DFT results

the aqueous cleavage of the Si-N bond of Si(OSiH3)2(OH)-NHSiH3 (a cluster model of silicon oxynitride) by acid hydrolysis with H3O⁺, 3 further explicit waters, etchant at 1 mol/L, associative path
functional: r2SCAN-D4/SMD//B3LYP-D4
remark: this method missed its lab check
ΔG(separated reactants → reactant complex) at 25 °C: 29.8 kJ mol⁻¹
ΔG of TS1 for Si-O bond formation at 25 °C with respect to the separate reactants: 49.7 kJ mol⁻¹
Gibbs free energy of the intermediate (adduct) relative to the separated reactants at 25 °C: 29.7 kJ mol⁻¹
G(TS2) − G(separated reactants) for Si–N bond breaking with H transfer at 25 °C: 42.4 kJ mol⁻¹
ΔG of the product complex vs. separated reactants (25 °C): -29.8 kJ mol⁻¹

reaction of water with GeH(GeH₃)₂-H (a cluster model for germanium) that breaks the Ge-H bond in aqueous solution, direct mechanism in pure water, no adduct, 3 extra explicit H2O
functional: LC-ωPBE-D3(BJ)/SMD//B3LYP-D4
remark: this method missed its lab check
ΔG(separated reactants → reactant complex) at 25 °C: 19.7 kJ mol⁻¹
relative Gibbs free energy of the TS for Ge–O formation, Ge–H cleavage and 4 H transfers at 25 °C (separated reactants = 0): 189.4 kJ mol⁻¹
ΔG of the product complex vs. separated reactants (25 °C): 24.0 kJ mol⁻¹

aqueous Si(OSiH₃)₂(OH)-OH + HF₂⁻ reaction (Si–O cleavage, SiO₂ cluster model), 3 extra explicit H2O, [etchant] = 1 M, associative pathway
functional: PBE0-D3(BJ)/SMD//B3LYP-D4
remark: this method missed its lab check
ΔG(separated reactants → reactant complex) at 25 °C: 7.9 kJ mol⁻¹
ΔG of TS1 for Si-F bond formation at 25 °C with respect to the separate reactants: 56.1 kJ mol⁻¹
free energy of intermediate 1 (adduct) at 25 °C with respect to the separated reactants: 33.8 kJ mol⁻¹
free energy at 25 °C of the second activated complex (2 hydrogen transfers) relative to the sum of the individual reactant free energies: 42.8 kJ mol⁻¹
ΔG of the second intermediate vs. separated reactants (adduct, 25 °C): 38.8 kJ mol⁻¹
ΔG of the product complex vs. separated reactants (25 °C): 12.8 kJ mol⁻¹

aqueous cleavage of the Sb-O bond of Sb(OH)2-OSb(OH)2 (a cluster model of the native oxide of a III-V compound of Sb) by H3PO4, 3 extra explicit H2O, [etchant] = 1 M, associative pathway
functional: r2SCAN-D4/SMD//B3LYP-D4
remark: this method missed its lab check
ΔG(separated reactants → reactant complex) at 25 °C: -0.9 kJ mol⁻¹
Gibbs free energy of the first transition state (Sb-O bond formation and H transfer) relative to the separated reactants at 25 °C: 9.9 kJ mol⁻¹
Gibbs free energy of the intermediate (adduct) relative to the separated reactants at 25 °C: -3.0 kJ mol⁻¹
ΔG of the product complex vs. separated reactants (25 °C): 2.6 kJ mol⁻¹

the aqueous cleavage of the Ge-H bond of Ge(SiH3)F2-H (a cluster model of SiGe) by HF2⁻, 3 further explicit waters, etchant at 1 mol/L, associative path
functional: PBE0-D3(BJ)/SMD//B3LYP-D4
remark: this method missed its lab check
ΔG(separated reactants → reactant complex) at 25 °C: 20.4 kJ mol⁻¹
free energy of intermediate 1 (adduct) at 25 °C with respect to the separated reactants: 12.7 kJ mol⁻¹
ΔG of the second intermediate vs. separated reactants (adduct, 25 °C): 62.7 kJ mol⁻¹
Gibbs energy of the third transition state relative to the separated reactants (Ge-H breaks and H transfer, 25 °C): 102.0 kJ/mol
ΔG of the product complex vs. separated reactants (25 °C): -11.3 kJ mol⁻¹

SiH₂F–GeH₃ + H2O (aqueous Si–Ge cleavage, SiGe cluster model), associative reaction in pure water with 3 more waters included explicitly
functional: ωB97M-V/C-PCM//B3LYP-D4
remark: this method missed its lab check
ΔG(separated reactants → reactant complex) at 25 °C: 21.7 kJ mol⁻¹
free energy of intermediate 1 (adduct) at 25 °C with respect to the separated reactants: 78.3 kJ mol⁻¹
Gibbs free energy of TS2 (Si–Ge bond cleavage) relative to the separated reactants at 25 °C: 79.3 kJ mol⁻¹
G_rel of intermediate 2 after bond scission and attachment of a new group to the center (25 °C, reference: separated reactants): 65.7 kJ mol⁻¹
TS3 Gibbs energy vs. free reactants (2 H transfers, 25 °C): 65.3 kJ mol⁻¹
ΔG of the product complex vs. separated reactants (25 °C): -76.9 kJ mol⁻¹

Ge(SiH₃)₂F–SiH₃ + H2O (aqueous Ge–Si cleavage, SiGe cluster model), associative reaction in pure water with 3 more waters included explicitly
functional: r2SCAN-D4/SMD//B3LYP-D4
remark: this method missed its lab check
ΔG(separated reactants → reactant complex) at 25 °C: 14.6 kJ mol⁻¹
relative Gibbs energy of TS2 at 25 °C (Ge-Si cleavage and 2 H transfers, separated reactants set to zero): 154.5 kJ mol⁻¹
ΔG of the product complex vs. separated reactants (25 °C): 5.1 kJ mol⁻¹

aqueous cleavage of the Ge-N bond of Ge(OH)3-NHGeH3 (a cluster model of germanium oxynitride) by OH⁻, 3 extra explicit H2O, [etchant] = 1 M, associative pathway
functional: r2SCAN-D4/SMD//B3LYP-D4
remark: this method missed its lab check
ΔG(separated reactants → reactant complex) at 25 °C: -5.7 kJ mol⁻¹
Gibbs free energy of the first transition state (Ge-O bond formation and H transfer) relative to the separated reactants at 25 °C: 21.8 kJ mol⁻¹
free energy of intermediate 1 (adduct) at 25 °C with respect to the separated reactants: -8.8 kJ mol⁻¹
Gibbs free energy of the second transition state (H transfer) relative to the separated reactants at 25 °C: 10.0 kJ mol⁻¹
ΔG of the second intermediate vs. separated reactants (adduct, 25 °C): -1.3 kJ mol⁻¹
Gibbs energy ΔG of transition state 3 (hydrogen transfer step) with respect to infinitely separated reactants at 25 °C: -0.9 kJ mol⁻¹

aqueous cleavage of the Si-O bond of Si(CH3)3-OSi(OH)3 (a cluster model of a silylated oxide or low-k film) by acetic acid, 3 extra explicit H2O, [etchant] = 1 M, associative pathway
functional: ωB97M-V/C-PCM//B3LYP-D4
remark: this method missed its lab check
ΔG(separated reactants → reactant complex) at 25 °C: 17.5 kJ mol⁻¹
ΔG(separated reactants → TS1) for Si-O formation with 2 H transfers at 25 °C: 140.2 kJ mol⁻¹
Gibbs free energy of the intermediate (adduct) relative to the separated reactants at 25 °C: 130.2 kJ mol⁻¹
G(TS2) − G(separated reactants) for Si–O bond breaking with H transfer at 25 °C: 126.8 kJ mol⁻¹
ΔG of the product complex vs. separated reactants (25 °C): 49.0 kJ mol⁻¹

aqueous cleavage of the Si-N bond of Si(NH2)3-N(SiH3)2 (a cluster model of silicon nitride) by H2O2 (keeping its O-O bond), 3 further explicit waters, etchant at 1 mol/L
functional: LC-ωPBE-D3(BJ)/SMD//B3LYP-D4
remark: this method missed its lab check
ΔG(separated reactants → reactant complex) at 25 °C: 13.1 kJ mol⁻¹
ΔG of the product complex vs. separated reactants (25 °C): -20.0 kJ mol⁻¹

aqueous cleavage of the Si-O bond of Si(OSi(OH)3)2(OH)-OSi(OH)3 (a cluster model of SiO2) by acid hydrolysis with H3O⁺, 3 extra explicit H2O, [etchant] = 1 M, associative pathway
functional: PBE0-D3(BJ)/SMD//B3LYP-D4
remark: this method missed its lab check; probably too high, as the hydronium must stay beside the bond
ΔG(separated reactants → reactant complex) at 25 °C: 19.1 kJ mol⁻¹
ΔG of TS1 for Si-O bond formation at 25 °C with respect to the separate reactants: 96.8 kJ mol⁻¹
free energy of intermediate 1 (adduct) at 25 °C with respect to the separated reactants: 93.5 kJ mol⁻¹
ΔG of the second intermediate vs. separated reactants (adduct, 25 °C): 93.9 kJ mol⁻¹
G(TS3, Si-O breaking + H transfer) − G(separated reactants) at 25 °C: 95.2 kJ mol⁻¹
ΔG of the product complex vs. separated reactants (25 °C): 43.0 kJ mol⁻¹

the aqueous cleavage of the Si-Ge bond of Si(GeH3)(OH)2-GeH3 (a cluster model of SiGe) by F⁻ with NH4⁺, 3 further explicit waters, etchant at 1 mol/L, its parts already together, associative path
functional: ωB97M-V/C-PCM//B3LYP-D4
remark: this method missed its lab check
ΔG(separated reactants → reactant complex) at 25 °C: 8.7 kJ mol⁻¹
ΔG of TS1 for Si-F bond formation at 25 °C with respect to the separate reactants: 30.9 kJ mol⁻¹
free energy of intermediate 1 (adduct) at 25 °C with respect to the separated reactants: 13.5 kJ mol⁻¹
Gibbs free energy of TS2 (Si–Ge bond cleavage) relative to the separated reactants at 25 °C: 27.1 kJ mol⁻¹
G_rel of intermediate 2 after bond scission and attachment of a new group to the center (25 °C, reference: separated reactants): 4.7 kJ mol⁻¹
Gibbs energy ΔG of transition state 3 (hydrogen transfer step) with respect to infinitely separated reactants at 25 °C: 13.4 kJ mol⁻¹

Si-Si scission by HF₂⁻(aq) (Si model cluster: Si(OH)₃-SiH₃), 1 further explicit water, etchant at 1 mol/L, associative path
functional: PBE0-D3(BJ)/SMD//B3LYP-D4
remark: this method missed its lab check; with so few waters the separated reactants lie too high, so the etchant seems too reactive
ΔG(separated reactants → reactant complex) at 25 °C: 2.5 kJ mol⁻¹
ΔG of TS1 for Si-F bond formation at 25 °C with respect to the separate reactants: 47.3 kJ mol⁻¹
Gibbs free energy of the intermediate (adduct) relative to the separated reactants at 25 °C: 27.5 kJ mol⁻¹
Gibbs free energy change from the separate reactants to transition state 2 (Si–Si bond rupture with 3 H transfers) at 25 °C: 55.2 kJ mol⁻¹
ΔG of the product complex vs. separated reactants (25 °C): -89.0 kJ mol⁻¹

the aqueous cleavage of the In-O bond of In(OH)F(H2O)-OIn(OH)2(H2O) (a cluster model of In2O3) by F⁻, 3 further explicit waters, etchant at 1 mol/L, a path on which the metal first binds the new group
functional: r2SCAN-D4/SMD//B3LYP-D4
remark: this method missed its lab check; includes the metal's uptake of water; the metal may hold too few waters; forms with a further bridge, which can be much lower, were left out
ΔG(separated reactants → reactant complex) at 25 °C: -55.0 kJ mol⁻¹
ΔG of TS1 for In-F bond formation at 25 °C with respect to the separate reactants: -29.7 kJ mol⁻¹
ΔG of the intermediate vs. separated reactants (bond intact, new ligand other than H2O on the metal, 25 °C): -66.2 kJ mol⁻¹
ΔG of the product complex vs. separated reactants (25 °C): -33.2 kJ mol⁻¹

aqueous oxidation of the Si-Si bond of SiF-Si under the dimer of a nine-atom cage cut from Si(100) and capped with H (a cluster model of silicon) by peracetic acid, 1 M etchant, +3 explicit H2O, multi-step oxidation
functional: LC-ωPBE-D3(BJ)/SMD//B3LYP-D4
remark: this method missed its lab check
ΔG(separated reactants → reactant complex) at 25 °C: 28.6 kJ mol⁻¹
Gibbs free energy of the first transition state (Si-O bond formation and H transfer) relative to the separated reactants at 25 °C: 68.5 kJ mol⁻¹
Gibbs free energy of the intermediate (adduct) relative to the separated reactants at 25 °C: 66.7 kJ mol⁻¹
G(TS2) − G(separated reactants) for Si–O bond making, Si–Si and O–O bond breaking and H transfer at 25 °C: 86.4 kJ mol⁻¹
ΔG of the product complex vs. separated reactants (25 °C): -483.3 kJ mol⁻¹

breaking of the Si–O bond by aqueous HF in a SiF₃-OSi(NH₂)₃ cluster representing silicon oxynitride, 3 extra explicit H2O, [etchant] = 1 M, associative pathway
functional: ωB97M-V/SMD//B3LYP-D4
remark: this method missed its lab check
ΔG(separated reactants → reactant complex) at 25 °C: 10.2 kJ mol⁻¹
free energy of intermediate 1 (adduct) at 25 °C with respect to the separated reactants: -10.3 kJ mol⁻¹
free energy at 25 °C of the second activated complex (2 hydrogen transfers) relative to the sum of the individual reactant free energies: -1.5 kJ mol⁻¹
ΔG of the second intermediate vs. separated reactants (adduct, 25 °C): -23.9 kJ mol⁻¹
free energy of the third transition state (Si–F bond forming, hydrogen transfer) with respect to the isolated reactants at 25 °C: 8.1 kJ mol⁻¹
Gibbs free energy of the third intermediate (adduct) relative to the separated reactants at 25 °C: -23.7 kJ mol⁻¹

the aqueous cleavage of the Si-O bond of Si(OSiH3)2(OH)-OSiH3 (a cluster model of SiO2) by NH3, 3 further explicit waters, etchant at 1 mol/L, associative path
functional: LC-ωPBE-D3(BJ)/SMD//B3LYP-D4
remark: this method missed its lab check
ΔG(separated reactants → reactant complex) at 25 °C: 8.2 kJ mol⁻¹
ΔG of TS1 for Si-N bond formation at 25 °C with respect to the separate reactants: 61.8 kJ mol⁻¹
free energy of intermediate 1 (adduct) at 25 °C with respect to the separated reactants: 44.5 kJ mol⁻¹
G(TS2) − ΣG(isolated reactants) for the Si–O bond-forming step at 25 °C: 84.2 kJ mol⁻¹
ΔG of the second intermediate vs. separated reactants (adduct, 25 °C): 76.8 kJ mol⁻¹
TS3 Gibbs energy vs. free reactants (2 H transfers, 25 °C): 108.8 kJ mol⁻¹

Si–N bond cleavage by HF₂⁻ at Si(NH₂)₂-NH in the Si(NH₂)₂NH(SiH₂NH) ring (silicon nitride cluster model) in aqueous solution, 3 extra explicit H2O, [etchant] = 1 M, associative pathway
functional: LC-ωPBE-D3(BJ)/SMD//B3LYP-D4
remark: this method missed its lab check
ΔG(separated reactants → reactant complex) at 25 °C: 28.4 kJ mol⁻¹
ΔG of TS1 for Si-F bond formation at 25 °C with respect to the separate reactants: 39.2 kJ mol⁻¹
free energy of intermediate 1 (adduct) at 25 °C with respect to the separated reactants: -23.5 kJ mol⁻¹
ΔG of the second intermediate vs. separated reactants (adduct, 25 °C): -40.2 kJ mol⁻¹
ΔG of the product complex vs. separated reactants (25 °C): -110.9 kJ mol⁻¹

aqueous cleavage of the Si-H bond of Si(SiH3)3-H (a cluster model of silicon) by HF with HCl, 3 more waters included explicitly, 1 mol dm⁻³ etchant with its components already associated, proceeds directly with no adduct
functional: r2SCAN-D4/SMD//B3LYP-D4
remark: this method missed its lab check
ΔG(separated reactants → reactant complex) at 25 °C: 29.4 kJ mol⁻¹
relative Gibbs free energy of the TS for Si–F formation, Si–H cleavage and 2 H transfers at 25 °C (separated reactants = 0): 101.4 kJ mol⁻¹
ΔG of the product complex vs. separated reactants (25 °C): -28.9 kJ mol⁻¹

aqueous cleavage of the Ga-O bond of [Ga(OH)3-OSi(OH)3]⁻ (a cluster model of a silicate of Ga) by F⁻, explicit solvation by 3 further H2O, 1 mol dm⁻³ etchant, mechanism in which the metal first coordinates the new ligand
functional: ωB97M-V/SMD//B3LYP-D4
remark: this method missed its lab check; continuum solvation is poor at so high a charge; includes the metal's uptake of water; the metal may hold too few waters; forms with a further bridge, which can be much lower, were left out
ΔG(separated reactants → reactant complex) at 25 °C: 20.5 kJ mol⁻¹
ΔG of TS1 for Ga-F bond formation at 25 °C with respect to the separate reactants: 33.9 kJ mol⁻¹
ΔG of the intermediate vs. separated reactants (bond intact, new ligand other than H2O on the metal, 25 °C): 32.7 kJ mol⁻¹
Gibbs free energy of TS2 (Ga–O bond cleavage) relative to the separated reactants at 25 °C: 59.3 kJ mol⁻¹
ΔG of the product complex vs. separated reactants (25 °C): 49.6 kJ mol⁻¹

the aqueous cleavage of the B-O bond of B(OH)F-OSi(OH)3 (a cluster model of borosilicate glass) by water (helped by H3PO4), 3 further explicit waters, etchant at 1 mol/L, associative path
functional: PBE0-D3(BJ)/SMD//B3LYP-D4
remark: this method missed its lab check
ΔG(separated reactants → reactant complex) at 25 °C: 2.7 kJ mol⁻¹
ΔG of TS1 for B-O bond formation at 25 °C with respect to the separate reactants: 25.8 kJ mol⁻¹
free energy of intermediate 1 (adduct) at 25 °C with respect to the separated reactants: -6.0 kJ mol⁻¹
ΔG of the second intermediate vs. separated reactants (adduct, 25 °C): 8.2 kJ mol⁻¹
G(TS3, B-O breaking + H transfer) − G(separated reactants) at 25 °C: 41.9 kJ mol⁻¹
ΔG of the product complex vs. separated reactants (25 °C): 12.7 kJ mol⁻¹

Si-Ge bond breaking by HF(aq) in SiGe modeled as a Si(GeH₃)F₂-GeH₃ cluster, 3 extra explicit H2O, [etchant] = 1 M, associative pathway
functional: LC-ωPBE-D3(BJ)/SMD//B3LYP-D4
remark: this method missed its lab check
ΔG(separated reactants → reactant complex) at 25 °C: 29.1 kJ mol⁻¹
Gibbs free energy of the first transition state (Si-F bond formation and H transfer) relative to the separated reactants at 25 °C: 31.3 kJ mol⁻¹
free energy of intermediate 1 (adduct) at 25 °C with respect to the separated reactants: 20.2 kJ mol⁻¹
Gibbs free energy of TS2 (Si–Ge bond cleavage) relative to the separated reactants at 25 °C: 80.9 kJ mol⁻¹
G_rel of intermediate 2 after bond scission and attachment of a new group to the center (25 °C, reference: separated reactants): 79.2 kJ mol⁻¹
ΔG of the product complex vs. separated reactants (25 °C): -71.0 kJ mol⁻¹

aqueous oxidation of the Si-Si bond of SiH3-SiH3 (a cluster model of silicon) by peracetic acid, 3 additional explicit water molecules, 1 M etchant, single-step oxidation
functional: r2SCAN-D4/SMD//B3LYP-D4
remark: this method missed its lab check
ΔG(separated reactants → reactant complex) at 25 °C: 24.1 kJ mol⁻¹
Gibbs energy of the transition state relative to the separated reactants (2 Si-O bonds form, Si-Si breaks, O-O breaks and H transfer, 25 °C): 75.4 kJ/mol
ΔG of the product complex vs. separated reactants (25 °C): -463.8 kJ mol⁻¹

the aqueous cleavage of the Si-F bond of Si(SiH3)3-F (a cluster model of silicon after a halogen's etch) by OH⁻, 4 further explicit waters, etchant at 1 mol/L, associative path
functional: ωB97M-V/C-PCM//B3LYP-D4
remark: this method missed its lab check
ΔG(separated reactants → reactant complex) at 25 °C: 16.2 kJ mol⁻¹
Gibbs free energy of the intermediate (adduct) relative to the separated reactants at 25 °C: -23.2 kJ mol⁻¹
Gibbs free energy of TS2 (Si–F bond cleavage) relative to the separated reactants at 25 °C: -5.7 kJ mol⁻¹
ΔG of the product complex vs. separated reactants (25 °C): -30.3 kJ mol⁻¹